Simulation summary

We ran DFT (PBEsol) on AlLaO3 [P3m1] and found that its electron effective mass is 0.38 m_e.